DFT-r2SCAN run on InBN2 [#122] (remark: doubtful: two programs disagree under PBEsol) finished: hole mass (harmonic mean over directions) = 0.485 m_e
optB88-vdW run on Li2LaBiTe4 [#10] (remark: doubtful) finished: hole mass (harmonic mean over directions) = 0.291 m_e